neutral N atom interacting with a neutral Sr atom in vacuum, lowest-lying state found, unrestricted orbitals by scalar-relativistic r2SCAN → mean-square total spin ⟨S²⟩ at a distance of 0.45 Å 0.76, mean-square total spin ⟨S²⟩ at a distance of 0.5 Å 0.75, mean-square total spin ⟨S²⟩ at a distance of 0.6 Å 0.75, mean-square total spin ⟨S²⟩ at a distance of 0.7 Å 0.75, mean-square total spin ⟨S²⟩ at a distance of 0.8 Å 0.75, mean-square total spin ⟨S²⟩ at a distance of 0.9 Å 0.75
neutral Hf atom interacting with a neutral Pt atom in vacuum, lowest-lying state found, unrestricted orbitals by scalar-relativistic r2SCAN → mean-square total spin ⟨S²⟩ at a distance of 1.6 Å 0.53, mean-square total spin ⟨S²⟩ at a distance of 1.8 Å 0.53, mean-square total spin ⟨S²⟩ at a distance of 2 Å 0.58
an isolated pair of neutral Li and As atoms, lowest electronic state found, spin-unrestricted by scalar-relativistic r2SCAN → mean-square total spin ⟨S²⟩ at a distance of 0.35 Å 0.00, mean-square total spin ⟨S²⟩ at a distance of 0.4 Å 0.00, mean-square total spin ⟨S²⟩ at a distance of 0.45 Å 0.00, mean-square total spin ⟨S²⟩ at a distance of 0.5 Å 0.00, mean-square total spin ⟨S²⟩ at a distance of 0.6 Å 0.00, mean-square total spin ⟨S²⟩ at a distance of 0.7 Å 0.00
an isolated pair of neutral Si and V atoms, lowest electronic state found, spin-unrestricted by scalar-relativistic r2SCAN → mean-square total spin ⟨S²⟩ at a distance of 1.6 Å 3.82, mean-square total spin ⟨S²⟩ at a distance of 1.8 Å 3.98, mean-square total spin ⟨S²⟩ at a distance of 2 Å 4.41
neutral Ca atom interacting with a neutral Pt atom in vacuum, lowest-lying state found, unrestricted orbitals by scalar-relativistic r2SCAN → mean-square total spin ⟨S²⟩ at a distance of 1.3 Å 0.00, mean-square total spin ⟨S²⟩ at a distance of 1.4 Å 0.00, mean-square total spin ⟨S²⟩ at a distance of 1.5 Å 0.00, mean-square total spin ⟨S²⟩ at a distance of 1.6 Å 0.00, mean-square total spin ⟨S²⟩ at a distance of 1.8 Å 0.00, mean-square total spin ⟨S²⟩ at a distance of 2 Å 0.00
neutral Ne atom interacting with a neutral Br atom in vacuum, lowest-lying state found, unrestricted orbitals by scalar-relativistic r2SCAN → mean-square total spin ⟨S²⟩ at a distance of 1 Å 0.75, mean-square total spin ⟨S²⟩ at a distance of 1.1 Å 0.75, mean-square total spin ⟨S²⟩ at a distance of 1.2 Å 0.75, mean-square total spin ⟨S²⟩ at a distance of 1.3 Å 0.75, mean-square total spin ⟨S²⟩ at a distance of 1.4 Å 0.75, mean-square total spin ⟨S²⟩ at a distance of 1.5 Å 0.75
neutral Ti atom interacting with a neutral Br atom in vacuum, lowest-lying state found, unrestricted orbitals by scalar-relativistic r2SCAN → mean-square total spin ⟨S²⟩ at a distance of 0.6 Å 0.75, mean-square total spin ⟨S²⟩ at a distance of 0.7 Å 0.75, mean-square total spin ⟨S²⟩ at a distance of 0.8 Å 0.75, mean-square total spin ⟨S²⟩ at a distance of 0.9 Å 0.75, mean-square total spin ⟨S²⟩ at a distance of 1 Å 8.76, mean-square total spin ⟨S²⟩ at a distance of 1.1 Å 8.76
neutral Fe atom interacting with a neutral Au atom in vacuum, lowest-lying state found, unrestricted orbitals by scalar-relativistic r2SCAN → mean-square total spin ⟨S²⟩ at a distance of 1.4 Å 3.76, mean-square total spin ⟨S²⟩ at a distance of 1.5 Å 8.77, mean-square total spin ⟨S²⟩ at a distance of 1.6 Å 8.77, mean-square total spin ⟨S²⟩ at a distance of 1.8 Å 8.78, mean-square total spin ⟨S²⟩ at a distance of 2 Å 8.77, mean-square total spin ⟨S²⟩ at a distance of 2.2 Å 8.77
an isolated pair of neutral Rb and La atoms, lowest electronic state found, spin-unrestricted by scalar-relativistic r2SCAN → mean-square total spin ⟨S²⟩ at a distance of 2.4 Å 2.05, mean-square total spin ⟨S²⟩ at a distance of 2.6 Å 2.09, mean-square total spin ⟨S²⟩ at a distance of 2.8 Å 2.16, mean-square total spin ⟨S²⟩ at a distance of 3 Å 2.23, mean-square total spin ⟨S²⟩ at a distance of 3.25 Å 2.28
neutral Rb atom interacting with a neutral Hf atom in vacuum, lowest-lying state found, unrestricted orbitals by scalar-relativistic r2SCAN → mean-square total spin ⟨S²⟩ at a distance of 2.4 Å 3.81, mean-square total spin ⟨S²⟩ at a distance of 2.6 Å 3.83, mean-square total spin ⟨S²⟩ at a distance of 2.8 Å 3.84, mean-square total spin ⟨S²⟩ at a distance of 3 Å 3.84
neutral As atom interacting with a neutral Se atom in vacuum, lowest-lying state found, unrestricted orbitals by scalar-relativistic r2SCAN → mean-square total spin ⟨S²⟩ at a distance of 2 Å 0.76
neutral Ne atom interacting with a neutral Tl atom in vacuum, lowest-lying state found, unrestricted orbitals by scalar-relativistic r2SCAN → mean-square total spin ⟨S²⟩ at a distance of 1.2 Å 0.76, mean-square total spin ⟨S²⟩ at a distance of 1.3 Å 0.76, mean-square total spin ⟨S²⟩ at a distance of 1.4 Å 0.76, mean-square total spin ⟨S²⟩ at a distance of 1.5 Å 0.76, mean-square total spin ⟨S²⟩ at a distance of 1.6 Å 0.75, mean-square total spin ⟨S²⟩ at a distance of 1.8 Å 0.75
an isolated pair of neutral Ba and Hf atoms, lowest electronic state found, spin-unrestricted by scalar-relativistic r2SCAN → mean-square total spin ⟨S²⟩ at a distance of 0.9 Å 2.01, mean-square total spin ⟨S²⟩ at a distance of 1 Å 2.01, mean-square total spin ⟨S²⟩ at a distance of 1.1 Å 2.02, mean-square total spin ⟨S²⟩ at a distance of 1.2 Å 2.02, mean-square total spin ⟨S²⟩ at a distance of 1.3 Å 6.02, mean-square total spin ⟨S²⟩ at a distance of 1.4 Å 6.01
neutral Ar atom interacting with a neutral K atom in vacuum, lowest-lying state found, unrestricted orbitals by scalar-relativistic r2SCAN → mean-square total spin ⟨S²⟩ at a distance of 2.8 Å 0.75, mean-square total spin ⟨S²⟩ at a distance of 3 Å 0.75, mean-square total spin ⟨S²⟩ at a distance of 3.25 Å 0.75, mean-square total spin ⟨S²⟩ at a distance of 3.5 Å 0.75
neutral Al atom interacting with a neutral Rh atom in vacuum, lowest-lying state found, unrestricted orbitals by scalar-relativistic r2SCAN → mean-square total spin ⟨S²⟩ at a distance of 0.2 Å 2.04, mean-square total spin ⟨S²⟩ at a distance of 0.25 Å 2.03, mean-square total spin ⟨S²⟩ at a distance of 0.3 Å 2.02, mean-square total spin ⟨S²⟩ at a distance of 0.35 Å 2.03, mean-square total spin ⟨S²⟩ at a distance of 0.4 Å 2.01, mean-square total spin ⟨S²⟩ at a distance of 0.45 Å 2.01
an isolated pair of neutral Cs and Lu atoms, lowest electronic state found, spin-unrestricted by scalar-relativistic r2SCAN → mean-square total spin ⟨S²⟩ at a distance of 2.6 Å 2.06, mean-square total spin ⟨S²⟩ at a distance of 2.8 Å 2.08, mean-square total spin ⟨S²⟩ at a distance of 3 Å 2.10, mean-square total spin ⟨S²⟩ at a distance of 3.25 Å 2.12
neutral N atom interacting with a neutral Fe atom in vacuum, lowest-lying state found, unrestricted orbitals by scalar-relativistic r2SCAN → mean-square total spin ⟨S²⟩ at a distance of 0.125 Å 3.75, mean-square total spin ⟨S²⟩ at a distance of 0.15 Å 3.75, mean-square total spin ⟨S²⟩ at a distance of 0.2 Å 0.78, mean-square total spin ⟨S²⟩ at a distance of 0.25 Å 0.78, mean-square total spin ⟨S²⟩ at a distance of 0.3 Å 0.78, mean-square total spin ⟨S²⟩ at a distance of 0.35 Å 3.75
neutral Ca atom interacting with a neutral Cd atom in vacuum, lowest-lying state found, unrestricted orbitals by scalar-relativistic r2SCAN → mean-square total spin ⟨S²⟩ at a distance of 0.25 Å 0.00, mean-square total spin ⟨S²⟩ at a distance of 0.3 Å 0.00, mean-square total spin ⟨S²⟩ at a distance of 0.35 Å 0.00, mean-square total spin ⟨S²⟩ at a distance of 0.4 Å 0.00, mean-square total spin ⟨S²⟩ at a distance of 0.45 Å 0.00, mean-square total spin ⟨S²⟩ at a distance of 0.5 Å 6.01
neutral H atom interacting with a neutral Sc atom in vacuum, lowest-lying state found, unrestricted orbitals by scalar-relativistic r2SCAN → mean-square total spin ⟨S²⟩ at a distance of 0.6 Å 0.00, mean-square total spin ⟨S²⟩ at a distance of 0.7 Å 0.00, mean-square total spin ⟨S²⟩ at a distance of 0.8 Å 0.00, mean-square total spin ⟨S²⟩ at a distance of 0.9 Å 0.00, mean-square total spin ⟨S²⟩ at a distance of 1 Å 0.00, mean-square total spin ⟨S²⟩ at a distance of 1.1 Å 0.00
neutral S atom interacting with a neutral Sn atom in vacuum, lowest-lying state found, unrestricted orbitals by scalar-relativistic r2SCAN → mean-square total spin ⟨S²⟩ at a distance of 0.6 Å 0.00, mean-square total spin ⟨S²⟩ at a distance of 0.7 Å 0.00, mean-square total spin ⟨S²⟩ at a distance of 0.8 Å 0.00, mean-square total spin ⟨S²⟩ at a distance of 0.9 Å 0.00, mean-square total spin ⟨S²⟩ at a distance of 1 Å 0.00, mean-square total spin ⟨S²⟩ at a distance of 1.1 Å 0.00
neutral Ag atom interacting with a neutral Ta atom in vacuum, lowest-lying state found, unrestricted orbitals by scalar-relativistic r2SCAN → mean-square total spin ⟨S²⟩ at a distance of 1.5 Å 6.02, mean-square total spin ⟨S²⟩ at a distance of 1.6 Å 6.02, mean-square total spin ⟨S²⟩ at a distance of 1.8 Å 6.02, mean-square total spin ⟨S²⟩ at a distance of 2 Å 6.02, mean-square total spin ⟨S²⟩ at a distance of 2.2 Å 6.02, mean-square total spin ⟨S²⟩ at a distance of 2.4 Å 6.02
an isolated pair of neutral Rh and Cs atoms, lowest electronic state found, spin-unrestricted by scalar-relativistic r2SCAN → mean-square total spin ⟨S²⟩ at a distance of 0.35 Å 0.00, mean-square total spin ⟨S²⟩ at a distance of 0.4 Å 0.00, mean-square total spin ⟨S²⟩ at a distance of 0.45 Å 0.00, mean-square total spin ⟨S²⟩ at a distance of 0.5 Å 0.00, mean-square total spin ⟨S²⟩ at a distance of 0.6 Å 2.01, mean-square total spin ⟨S²⟩ at a distance of 0.7 Å 1.01
an isolated pair of neutral N and Zr atoms, lowest electronic state found, spin-unrestricted by scalar-relativistic r2SCAN → mean-square total spin ⟨S²⟩ at a distance of 0.45 Å 3.76, mean-square total spin ⟨S²⟩ at a distance of 0.5 Å 3.76, mean-square total spin ⟨S²⟩ at a distance of 0.6 Å 3.75, mean-square total spin ⟨S²⟩ at a distance of 0.7 Å 3.75, mean-square total spin ⟨S²⟩ at a distance of 0.8 Å 3.75, mean-square total spin ⟨S²⟩ at a distance of 0.9 Å 0.91
neutral He atom interacting with a neutral Cr atom in vacuum, lowest-lying state found, unrestricted orbitals by scalar-relativistic r2SCAN → mean-square total spin ⟨S²⟩ at a distance of 0.25 Å 2.00, mean-square total spin ⟨S²⟩ at a distance of 0.3 Å 2.00, mean-square total spin ⟨S²⟩ at a distance of 0.35 Å 2.00, mean-square total spin ⟨S²⟩ at a distance of 0.4 Å 2.00, mean-square total spin ⟨S²⟩ at a distance of 0.45 Å 0.00, mean-square total spin ⟨S²⟩ at a distance of 0.5 Å 0.00
Na–Na pair (neutral atoms, isolated), lowest-lying state found, unrestricted orbitals by scalar-relativistic r2SCAN → mean-square total spin ⟨S²⟩ at a distance of 2.4 Å 0.00, mean-square total spin ⟨S²⟩ at a distance of 2.6 Å 0.00
neutral S atom interacting with a neutral Hg atom in vacuum, lowest-lying state found, unrestricted orbitals by scalar-relativistic r2SCAN → mean-square total spin ⟨S²⟩ at a distance of 2.2 Å 0.00, mean-square total spin ⟨S²⟩ at a distance of 2.4 Å 2.02
neutral Ar atom interacting with a neutral Cd atom in vacuum, lowest-lying state found, unrestricted orbitals by scalar-relativistic r2SCAN → mean-square total spin ⟨S²⟩ at a distance of 0.7 Å 0.00, mean-square total spin ⟨S²⟩ at a distance of 0.8 Å 0.00, mean-square total spin ⟨S²⟩ at a distance of 0.9 Å 0.00, mean-square total spin ⟨S²⟩ at a distance of 1 Å 0.00, mean-square total spin ⟨S²⟩ at a distance of 1.1 Å 0.00, mean-square total spin ⟨S²⟩ at a distance of 1.2 Å 0.00
neutral Cu atom interacting with a neutral Tc atom in vacuum, lowest-lying state found, unrestricted orbitals by scalar-relativistic r2SCAN → mean-square total spin ⟨S²⟩ at a distance of 0.7 Å 2.02, mean-square total spin ⟨S²⟩ at a distance of 0.8 Å 2.02, mean-square total spin ⟨S²⟩ at a distance of 0.9 Å 2.03, mean-square total spin ⟨S²⟩ at a distance of 1 Å 2.05, mean-square total spin ⟨S²⟩ at a distance of 1.1 Å 2.04, mean-square total spin ⟨S²⟩ at a distance of 1.2 Å 2.03
neutral Br atom interacting with a neutral Rb atom in vacuum, lowest-lying state found, unrestricted orbitals by scalar-relativistic r2SCAN → mean-square total spin ⟨S²⟩ at a distance of 0.3 Å 0.00, mean-square total spin ⟨S²⟩ at a distance of 0.35 Å 0.00, mean-square total spin ⟨S²⟩ at a distance of 0.4 Å 0.63, mean-square total spin ⟨S²⟩ at a distance of 0.45 Å 0.00, mean-square total spin ⟨S²⟩ at a distance of 0.5 Å 0.00, mean-square total spin ⟨S²⟩ at a distance of 0.6 Å 2.00
neutral Sc atom interacting with a neutral Y atom in vacuum, lowest-lying state found, unrestricted orbitals by scalar-relativistic r2SCAN → mean-square total spin ⟨S²⟩ at a distance of 0.25 Å 2.01, mean-square total spin ⟨S²⟩ at a distance of 0.3 Å 6.00, mean-square total spin ⟨S²⟩ at a distance of 0.35 Å 2.08, mean-square total spin ⟨S²⟩ at a distance of 0.4 Å 2.07, mean-square total spin ⟨S²⟩ at a distance of 0.45 Å 2.06, mean-square total spin ⟨S²⟩ at a distance of 0.5 Å 2.06
neutral Tc atom interacting with a neutral Tl atom in vacuum, lowest-lying state found, unrestricted orbitals by scalar-relativistic r2SCAN → mean-square total spin ⟨S²⟩ at a distance of 0.4 Å 2.01, mean-square total spin ⟨S²⟩ at a distance of 0.45 Å 6.01, mean-square total spin ⟨S²⟩ at a distance of 0.5 Å 2.01, mean-square total spin ⟨S²⟩ at a distance of 0.6 Å 0.00, mean-square total spin ⟨S²⟩ at a distance of 0.7 Å 0.00, mean-square total spin ⟨S²⟩ at a distance of 0.8 Å 0.00
neutral He atom interacting with a neutral Li atom in vacuum, lowest-lying state found, unrestricted orbitals by scalar-relativistic r2SCAN → mean-square total spin ⟨S²⟩ at a distance of 0.6 Å 0.75, mean-square total spin ⟨S²⟩ at a distance of 0.7 Å 0.75, mean-square total spin ⟨S²⟩ at a distance of 0.8 Å 0.75, mean-square total spin ⟨S²⟩ at a distance of 0.9 Å 0.75, mean-square total spin ⟨S²⟩ at a distance of 1 Å 0.75, mean-square total spin ⟨S²⟩ at a distance of 1.1 Å 0.75